First-principles data

Crystal & Space group & System & Functional & Proportion of lattice thermal conductivity due to interband phonon tunnelling at 300 K (Boltzmann transport, machine-learned interatomic potential) [%] & Relative contribution of four-phonon processes to the scattering of heat-carrying modes at 300 K, from the Boltzmann transport equation with a machine-learned potential [%] & Λ$_{50}$ at 300 K (phonon BTE, MLIP) [nm] & 300 K lattice thermal conductivity (LTC) along a from the Peierls–Boltzmann equation using a machine-learned potential [W/(m·K)] & Phononic thermal conductivity κ$_{ph}$ parallel to the crystallographic b axis at 300 K from the BTE with a machine learning potential (MLP) [W/(m·K)] & κ$_L$,c(300 K) from MLIP + phonon BTE [W/(m·K)] \\
\hline
cubic B$_4$As$_3$P & P$\bar{4}$3m & temperature: 300 & Boltzmann equation in PET-MAD, on a structure that the potential relaxed and DFT didn't & 0.18 & 7.5 & 518.8 & 339.51 & 339.51 & 339.51 \\
CsLiGa2S2Cl4 & P1 & temperature: 300 & Boltzmann equation in PET-MAD, on a structure that the potential relaxed and DFT didn't & 20.75 & 15.6 & 10.7 & 0.50 & 0.52 & 0.68 \\
orthorhombic ordered Rb$_{0.5}$K$_{0.5}$GaO$_2$ & Pbca & temperature: 300 & Boltzmann equation in PET-MAD, on a structure that the potential relaxed and DFT didn't & 55.45 & 17.5 & 3.5 & 0.88 & 1.09 & 1.47 \\
InAlN2 & P-4m2 & temperature: 300 & Boltzmann equation in PET-MAD, on a structure that the potential relaxed and DFT didn't & 0.00 & 4.0 & 262.8 & 127.33 & 127.33 & 80.68 \\
rhombohedral AlZnAsSe & R3m & temperature: 300, grain: 20 & Boltzmann equation in PET-MAD, on a structure that the potential relaxed and DFT didn't & 0.74 & 13.2 & 99.9 & 19.84 & 19.84 & 12.65 \\
tetragonal ordered AgIn$_{0.5}$Ga$_{0.5}$Te$_2$ & I$\bar{4}$2m & temperature: 300 & Boltzmann equation in PET-MAD, on a structure that the potential relaxed and DFT didn't & 4.01 & 21.3 & 65.0 & 2.25 & 2.25 & 1.96 \\
monoclinic V$_2$SnGa$_2$O$_8$ & C2/m & temperature: 300 & Boltzmann equation in PET-OMat, on a structure that the potential relaxed and DFT didn't & 1.91 & 4.8 & 50.2 & 9.60 & 27.37 & 11.65 \\
orthorhombic yttrium orthoborate (YBO$_3$) & Cmcm & temperature: 300 & Boltzmann equation in PET-MAD, on a structure that the potential relaxed and DFT didn't & 5.42 & 4.4 & 40.4 & 5.79 & 6.52 & 7.38 \\